Calculated properties

rSCAN predicts that Na3BrI2 (001) (Immm, No. 71) (13.3 Å thin film) has an E_vac − E_CBM of 2.34 eV.

r2SCAN gives Bi3Yb4 (I-43d, No. 220) a mean density of states in a window of roughly ±0.4 eV centred on E_F of 8.801 states/eV per atom.

HISS predicts that a neutral V_{Ga} center (6-fold site) in Ga3In3S8 (Imm2, No. 44) (supercell size: 28 atoms) has a mean density of states in a window of roughly ±0.4 eV centred on E_F of 0.076 states/eV per atom.

r2SCAN predicts that Au2CuSn4 (C2/m) has a ΔH_f of -0.07 eV/atom.